Simulation summary

We ran hybrid DFT (HSE06) on delafossite CuCoO2 and found that its calculated least direct gap is 3.24 eV.
When PtSnO4 in P2/m (spin-paired calculation) is calculated with r2SCAN+rVV10, the calculated least direct gap is 0.71 eV.